Calculated properties

Formula  Space group  Case  Theory  Calculated band gap [eV]
Na₄CdTl₃  P-4m2, tetragonal  -1% (100) biaxial strain  revPBE  0.00
Ba₂ZrRuO₆  Fm-3m, cubic  -  RPBE  0.00
B₃NP₂  P3m1, trigonal  ε = +1.5% along [11-20], all other strain components zero  revTPSS  0.37
Sc3Al2InN6  C2/m  -  HSE06 hybrid DFT  1.96